Simulation summary

1. Si(110), with one H on each top Si atom versus amorphous SiO2 with 4.1 OH per nm², initial uptake of Ge2H6 with no inhibitor, precursor at 10 Pa: transition-state theory on HSE06-D3(BJ)//r2SCAN+rVV10 (no better than guessing on published processes) (remark: r2SCAN+rVV10 missed its lab check on sticking probabilities; first steps on ideal surfaces, not a film's selectivity; one patch of a glass that a learned potential made; the limits are for a further step that takes 1 s or no time; the slab has a lower form; this approach missed its lab check on selectivity; uptake on H-terminated Si(110) is rough) lower limit of log10 of the uptake rate on H-terminated Si(110) over that on SiO2 (400 °C) -5.8, upper limit of log10 of the uptake rate on H-terminated Si(110) over that on SiO2 (400 °C) -4.8